Computed values

Q: What does rev-vdW-DF2 give for the reaction CH3CH(CH3)NCCH3* → CH3C(CH3)NCCH3* + H* on Al/Cu-terminated θ-CuAl2(101)?
A: The length of the breaking C-H bond in the transition state is 1.72 angstrom, the rigid-slab imaginary frequency at the first-order saddle point, given as a positive number is 910 cm^-1, the net QTAIM charge on the adsorbate in the transition state is -1.42 e and the ZPVE correction to the forward barrier height is -0.23 eV.

Q: What does rev-vdW-DF2 give for HCOOH* → COOH* + H* on Rh(211) already carrying 9.4 × 10¹⁴ CO/cm² (1.07 nm² cell) (remark: the barrier may be too high, as the path starts above the reactants' lowest state)?
A: The length of the breaking C-H bond in the transition state is 1.35 angstrom, the rigid-slab imaginary frequency at the first-order saddle point, given as a positive number is 350 cm^-1, the net QTAIM charge on the adsorbate in the transition state is -0.03 e and the ZPVE correction to the forward barrier height is -0.14 eV.

Q: What does rev-vdW-DF2 give for the reaction Ni(iPr-dad)2* → Ni(CH3CH(CH3)NCHCHNC(CH3)CH3)(iPr-dad)* + H* on Al/Ni-terminated NiAl(110) precovered with 0.6 iPr-dad per nm² (1.64 nm² cell, iPr-dad: 1,4-diisopropyl-1,4-diazabutadiene)?
A: The length of the breaking C-H bond in the transition state is 1.88 angstrom, the rigid-slab imaginary frequency at the first-order saddle point, given as a positive number is 256 cm^-1, the net QTAIM charge on the adsorbate in the transition state is -0.39 e and the ZPVE correction to the forward barrier height is -0.18 eV.

Task: estimate the rev-vdW-DF2 result for the reaction Mo((CH3)3CN)2(N(CH3)2)2* → Mo(CH3C(CH2)(CH3)N)((CH3)3CN)(N(CH3)2)2* + H* on Mo(321) precovered with 3.0 N(CH3)2 per nm² (1.67 nm² cell).
Answer: length of the breaking C-H bond in the transition state 1.48 angstrom, rigid-slab imaginary frequency at the first-order saddle point, given as a positive number 1097 cm^-1, net QTAIM charge on the adsorbate in the transition state -1.83 e and ZPVE correction to the forward barrier height -0.07 eV

Task: estimate the rev-vdW-DF2 result for the dissociation of adsorbed CH2CCHCCH2 to adsorbed CH2CCCCH2 and H on Sc/Si-terminated ScSi(010) (unit cell with c < a < b).
Answer: length of the breaking C-H bond in the transition state 1.57 angstrom, rigid-slab imaginary frequency at the first-order saddle point, given as a positive number 938 cm^-1, net QTAIM charge on the adsorbate in the transition state -2.36 e and ZPVE correction to the forward barrier height -0.07 eV

Q: What does rev-vdW-DF2 give for Ir(1,5-cyclooctadiene)* + O* → Ir(cyclo[CH2CH2CHCHCH2CHCHCH])* + OH* on the Ir(100) surface (cod: 1,5-cyclooctadiene)?
A: The length of the breaking C-H bond in the transition state is 1.42 angstrom, the hydrogen-oxygen distance in the activated complex (bond being formed) is 1.20 angstrom, the rigid-slab imaginary frequency at the first-order saddle point, given as a positive number is 1432 cm^-1, the net QTAIM charge on the adsorbate in the transition state is -0.27 e and the ZPVE correction to the forward barrier height is -0.18 eV.

Q: What does rev-vdW-DF2 give for the decomposition of chemisorbed or physisorbed CH2C(C)NH2 to surface-bound CHC(C)NH2 and H on Co/Si-terminated CoSi2(110)?
A: The length of the breaking C-H bond in the transition state is 1.74 angstrom, the rigid-slab imaginary frequency at the first-order saddle point, given as a positive number is 698 cm^-1, the net QTAIM charge on the adsorbate in the transition state is -2.03 e and the ZPVE correction to the forward barrier height is -0.14 eV.

Q: What does rev-vdW-DF2 give for the reaction Ru(acac)2(CO)2* → Ru(CH3C(O)CC(CH3)O)(acac)(CO)2* + H* on Al-terminated RuAl(100) precovered with 22.3 Ru per nm² (1.61 nm² cell, acac: acetylacetonate) (remark: the program warned about an electronic state; the search may have missed a lower arrangement of the layer)?
A: The length of the breaking C-H bond in the transition state is 1.66 angstrom, the rigid-slab imaginary frequency at the first-order saddle point, given as a positive number is 851 cm^-1, the net QTAIM charge on the adsorbate in the transition state is -1.36 e and the ZPVE correction to the forward barrier height is -0.22 eV.

Q: What does rev-vdW-DF2 give for the reaction Ti(CH3CH(CH3)O)4* → Ti(CH3CH(CH3)O)3(CH3C(CH3)O)* + H* on Si-terminated C54-TiSi2(111) precovered with 3.3 N(CH3)2 per nm² (1.82 nm² cell)?
A: The length of the breaking C-H bond in the transition state is 3.32 angstrom, the rigid-slab imaginary frequency at the first-order saddle point, given as a positive number is 407 cm^-1, the net QTAIM charge on the adsorbate in the transition state is -0.57 e and the ZPVE correction to the forward barrier height is -0.23 eV.

Q: What does rev-vdW-DF2 give for the reaction NiCp(NO)* → Ni(cyclo[CCHCHCHCH])(NO)* + H* on Ni/Si-terminated NiSi(111) precovered with 2.6 H per nm² (1.16 nm² cell) (remark: the layer rearranges into a higher form than its reference, and a lower one may exist)?
A: The length of the breaking C-H bond in the transition state is 1.57 angstrom, the rigid-slab imaginary frequency at the first-order saddle point, given as a positive number is 1239 cm^-1, the net QTAIM charge on the adsorbate in the transition state is -2.69 e and the ZPVE correction to the forward barrier height is -0.21 eV.

Q: What does rev-vdW-DF2 give for CH3OH* → CH2OH* + H* on the Mo/Si-terminated (110) surface of tetragonal MoSi2 (remark: the barrier may be too low, as DFT didn't follow the whole path)?
A: The length of the breaking C-H bond in the transition state is 1.73 angstrom, the rigid-slab imaginary frequency at the first-order saddle point, given as a positive number is 575 cm^-1, the net QTAIM charge on the adsorbate in the transition state is -0.47 e and the ZPVE correction to the forward barrier height is -0.17 eV.

Task: estimate the rev-vdW-DF2 result for H elimination from adsorbed cyclo[C(CH3)CH2CH2CH2CH] to cyclo[C(CH3)CH2CH2CHCH]* and H* on the ZrSi2(021) surface terminated by Si (axes c < a < b).
Answer: length of the breaking C-H bond in the transition state 1.54 angstrom, rigid-slab imaginary frequency at the first-order saddle point, given as a positive number 735 cm^-1, net QTAIM charge on the adsorbate in the transition state -1.03 e and ZPVE correction to the forward barrier height -0.16 eV